Simulation summary

With PBEsol, we obtain for Hf1 O6 Pb2 Sn1 [#123] (under an applied pressure of 20 GPa) a volume of 12.5 Å³ per atom. Calculations on Li2CoMn3O8 [R3m] with PBEsol yield a volume of 9.4 Å³ per atom. Calculations on Ba2 O6 Pb1 Ti1 [#123] with PBEsol yield a lowest optical phonon at the zone centre (negative if imaginary) of -288.9 cm⁻¹. Calculations on Al1 In1 Sb2 [#156] with PBEsol yield a volume of 31.6 Å³ per atom. With HSEsol, we obtain for cuprite (cuprous oxide) a calculated band gap of 2.05 eV. Experimentally, it has a band gap of 2.2 eV (0 K). With PET-OMat-S (machine-learned potential), we obtain for bct tin [#139] (remark: doubtful: it relaxed to a cell whose proportions differ from the given one's by over 8%) an elastic constant C44 of 3.99 GPa and a Poisson's ratio (Hill average) of 0.429. In experiments on Sn (tetragonal, I41/amd), the Poisson's ratio is 0.33 (298 K). With PBE+D3(BJ), we obtain for Al1 B1 P2 [#164] (under an applied pressure of 6 GPa) a lattice constant a of 3.190 Å, a lattice constant c of 12.21 Å, a density of 3.079 g/cm³, a mean distance to the nearest neighbour of 2.072 Å, a shortest distance from B to its first shell of neighbours of 1.902 Å and a longest distance from B to its first shell of neighbours of 1.902 Å. With LDA, we obtain for Y2InGaO6 [P-6m2] (+2% uniaxial strain along [11-20]) a calculated band gap of 2.28 eV. Calculations on a free-standing 2D crystal of Bi2 In1 Sb1 Te6 with PBE+D4 yield an energy of formation of -0.13 eV per atom. Calculations on In1 N3 Sc2 [#164] (+2% strain applied along the [0001] axis) with PBE yield a hole mass (harmonic mean over directions) of 0.414 m_e. With PET-OMat-S (machine-learned potential), we obtain for Br1 Pb2 Sb1 [#156] (under biaxial strain of +1.5% in the (0001) plane, other dimensions fixed) an energy relative to the unstrained cell of 2.754 meV/atom and a mean in-plane stress, positive in tension of 0.683 GPa. With PBEsol, we obtain for LiInTe2 [R3m] (+1% biaxial strain in the (0001) plane) a strain normal to the (0001) plane of -0.809 %. Calculations on Cd1 Na2 Pb1 [#216] with r²SCAN yield an energy of formation of -0.24 eV per atom. Calculations on HfSi [Cmcm] with PBE yield a density of 8.536 g/cm³, a mean distance to the nearest neighbour of 2.723 Å, a lattice constant a of 3.741 Å, a lattice constant b of 6.457 Å, a lattice constant c of 6.655 Å and a mean distance from the Hf site to its 10 nearest neighbours of 3.046 Å. When HfSi (FeB type, Pnma) is measured, the density is 10.27 g/cm³. With rev-vdW-DF2, we obtain for InAlNBr [R3m] (on the lattice of NaAlNBr) a mean distance to the nearest neighbour of 2.161 Å and a mean distance from the In site to its 3 nearest neighbours of 2.290 Å. Calculations on Li2NbSe2 [P-4m2] with r²SCAN yield a volume of 21.1 Å³ per atom. With PBEsol, we obtain for Cu3Au-type NbIr3 (under an applied pressure of 7.5 GPa) a lattice constant a of 3.854 Å, a density of 19.43 g/cm³, a mean distance to the nearest neighbour of 2.725 Å and a mean distance from the Ir site to its 12 nearest neighbours of 2.725 Å. Experimentally, NbIr3 (L12, Pm-3m) at ambient pressure has a density of 18.8 g/cm³. Experimentally, NbIr3 (L1_2, Pm-3m) at ambient pressure has a = 3.89 Å. Calculations on Ca3 Cr1 F1 O4 [#140] with PBE+U yield a volume of 13.1 Å³ per atom. Calculations on a sheet of BiI3 with PBE yield an electron affinity of 4.03 eV. Calculations on Hf1 O8 Ti2 V1 [#6] with PBEsol yield a net moment of 0.08 μB per atom. With GFN1-xTB (tight binding), we obtain for Ga4 Mg1 O8 Zn1 [#216] (biaxially strained by -2.4% in the (110) plane) a volume of 11.0 Å³ per atom. With PBE, we obtain for As2 Ga2 In2 P1 Sb1 [#5] a shortest distance from P to its first shell of neighbours of 2.408 Å and a longest distance from P to its first shell of neighbours of 2.590 Å. With LDA, we obtain for In1 N4 Sc1 Y2 [#10] (biaxially strained by -1.5% in the (010) plane) an energy relative to the unstrained cell of 7.290 meV/atom and a mean in-plane stress, positive in tension of -6.221 GPa. With SevenNet-l3i5 (machine-learned potential), we obtain for Sc2Y3AlN6 [P2/m] a shear modulus (Hill average) of 100.5 GPa, a Young's modulus (Hill average) of 251.7 GPa, a Poisson's ratio (Hill average) of 0.252, a longitudinal speed of sound in a polycrystal of 7.729 km/s, a transverse speed of sound in a polycrystal of 4.449 km/s and an elastic Debye temperature of 629.7 K.